Task: estimate the r²SCAN+D3(BJ) result for triclinic ordered Sb2Se0.5Te2.5 (P1) (biaxially strained by -1% in the (010) plane).
Answer: maximum first-shell bond length around selenium 2.839 Å and strain along the (010) plane normal 0.725 %

Task: estimate the PBE+D3(BJ) result for monoclinic Mo2Se3Te5W2 (Pm) (uniaxially strained by +1.5% along [010]).
Answer: maximum first-shell bond length around selenium 2.668 Å and average lateral strain -0.647 %